Simulation summary

Calculations on a sheet of Ga2SeS (space group R3m) (3 layers) with DFT-LDA yield a cleavage energy of 0.16 J/m^2.

Calculations on a sheet of MoPI (space group P63mc) (2 layers) with rev-vdW-DF2 yield a cleavage energy of 1.01 J/m^2.

Calculations on a 2D form of 1T-SnSe2 (space group P-3m1) (4 layers) with PBE+D3(BJ) yield a cleavage energy of 0.38 J/m^2.

Calculations on a 2D form of 3R-MoSe2 (5 layers) with PET-OMat-S+D3(BJ) (machine-learned potential) yield a cleavage energy of 0.56 J/m^2.

Calculations on a sheet of 4H-SnS2 (space group P63mc) (2 layers) with PBE+D3(BJ) yield a cleavage energy of 0.33 J/m^2.

Calculations on a 2D form of Bi2Te3 (space group R-3m) (2 layers) with DFT-LDA yield a cleavage energy of 0.30 J/m^2.

Calculations on a 2D form of BN (space group P-6m2) (4 layers) with rev-vdW-DF2 yield a cleavage energy of 0.41 J/m^2.

With PBE+D3(BJ), we obtain for a sheet of As2Sb2Se3Te3 (space group Cm) (1 layer) a cleavage energy of 0.63 J/m^2.

With SevenNet-l3i5+D3(BJ) (machine-learned potential), we obtain for a 2D form of MgSn2O3 (space group Cmc21) (2 layers) a cleavage energy of 0.39 J/m^2.

With PBE+D3, we obtain for a 2D form of Bi2SSe2 (space group R-3m) (2 layers) a cleavage energy of 0.38 J/m^2.

Calculations on a 2D form of TiPBr (space group P3m1) (2 layers) with rVV10 yield a cleavage energy of 0.43 J/m^2.

With PET-OMAD-S+D3(BJ) (machine-learned potential), we obtain for a sheet of ε-InSe (space group P-6m2) (3 layers) a cleavage energy of 0.51 J/m^2.